Task: estimate the DFT-PBEsol result for rock-salt SnSe [No. 225] (+1.2% axial strain in the [110] direction).
Answer: density 6.221 g/cc, mean nearest-neighbour distance 2.972 Å, minimum distance from Se to its nearest neighbors 2.972 Å, longest Se bond length in the first coordination shell 2.980 Å and average transverse strain -0.385 %
Experiment gives unstrained SnSe (orthorhombic, Pnma) a density of 6.19 g/cm³.

Task: estimate the DFT-HSE06 result for AlSb2O4Br [No. 123].
Answer: density 5.965 g/cc, mean nearest-neighbour distance 2.271 Å, cell parameter a 3.580 Å, length of lattice vector c 9.000 Å and ⟨d⟩ from the Al site to its 8 NNs 2.151 Å